crystal, space group, system, functional, remark, result
AlAsIn2P2, P3m1, -, TM, -, hole mass (harmonic mean over directions) 0.210 m_e
ordered PbS0.5Te0.5, R-3m, -, DFT-PBEsol, -, volume 29 Å³ per atom
HIN2Sr4, R-3m, on the lattice of Ba4N2HI, optB88-vdW, -, lowest optical phonon at the zone centre (negative if imaginary) 27.45 cm⁻¹
AlCu4W, Cmmm, -, MS-PBEl, -, volume 13 Å³ per atom
stannite Cu2HgSiTe4, I-42m, +1.6% uniaxial strain along [100], DFT-PBEsol, -, volume 27 Å³ per atom
CoCu2In2, P3m1, -, DFT-PBEsol, doubtful, largest spin moment on one atom 0.472 μB
potassium silanide, P21/m, -, SCAN0, -, theoretical band gap 3.6 eV
As3MgO6Rb, R3, -, DFT-PBEsol, -, formation energy -1.6 eV per atom
W2Nb2Ge3Si5, P4mm, -, HSEsol, -, density of states within about 0.4 eV of the Fermi level 0.204 states/eV per atom
Ba2Ac2O4IBr, Amm2, -, DFT-r2SCAN, -, mean electronic relative permittivity 3.776; long-wavelength refractive index (mean over directions) 1.943
AgGa3Rh2, P4/mmm, -, DFT-HSE06, doubtful: it relaxed to a cell whose proportions differ from the given one's by over 8%, lowest optical phonon at the zone centre (negative if imaginary) 30.89 cm⁻¹
ordered CaZr0.5Ti0.5O3, C2/m, -, DFT-PBEsol, doubtful: two programs disagree under PBEsol, static dielectric constant 100
Ga2Ge2Mg, I4/mmm, -, DFT-r2SCAN, -, volume 20 Å³ per atom
ordered CsNa0.5Li0.5Te0.25Se0.75, Fmm2, at 6 GPa, PET-OMat-S (machine-learned potential), without LO-TO splitting, highest zone-center phonon 341 cm⁻¹
Al4CCl6O, R3m, -, r2SCAN+D3(BJ), doubtful, hole mass (harmonic mean over directions) 1.517 m_e
NTiV2, P4/nmm, -, DFT-HSE06, -, formation energy -1.0 eV per atom
ordered Mg0.5Zn0.5Te, R3m, "+1.5% biaxial strain in the (0001) plane, other dimensions held", HLE17, -, theoretical band gap 1.9 eV
BeCdSe2, Cm, -0.75% biaxial strain in the (010) plane, DFT (LDA), -, theoretical band gap 1.4 eV
BiHf2NaO6, Imm2, -, AM05, -, electron effective mass 0.64 electron masses
Cl6KRbSn, P3m1, -, DFT-PBEsol, -, formation energy -1.5 eV per atom
MnAl5, P-62m, +0.5% biaxial strain in the (0001) plane, DFT (LDA), without LO-TO splitting, highest zone-center phonon 425 cm⁻¹
AgAl3AuSr, P63/mmc, -, DFT-HSE06, -, bulk modulus 78 GPa
I2Li4O, I4/mmm, -, DFT-PBEsol, -, lowest optical phonon at the zone centre (negative if imaginary) 64.16 cm⁻¹; mean electronic relative permittivity 4.242; long-wavelength refractive index (mean over directions) 2.060; birefringence (extraordinary less ordinary index) -0.012
Y6PdPtAg4, I4/mmm, -, DFT-HSE06, -, formation energy -0.6 eV per atom
Hg5Se2Te3, R3m, -, optB88-vdW, -, formation energy -0.1 eV per atom
CuInPbSeTe3, P1, -, DFT-HSE06, -, formation energy -0.3 eV per atom
In2TaAsO8, Cmmm, -, HISS, -, theoretical band gap 3.9 eV
Rh2Ti, P2/m, -, DFT (LDA), -, density of states within about 0.4 eV of the Fermi level 0.679 states/eV per atom
AlAsGa2P2, I-4m2, -, DFT-PBEsol, without LO-TO splitting, highest zone-center phonon 431 cm⁻¹
CCuRh2Y, P4/mmm, -, DFT-r2SCAN, -, density of states within about 0.2 eV of the Fermi level 0.620 states/eV per atom
In3GaP3Sb, R3m, "+3% uniaxial strain along [1-100], other dimensions held", PBE0, -, "theoretical smallest direct gap 1.109 eV; energy relative to the unstrained cell 8.704 meV/atom; uniaxial stress, positive in tension 3.456 GPa"
Ba2FeO3, Immm, -, DFT-HSE06, -, magnetic moment 0.7 μB per atom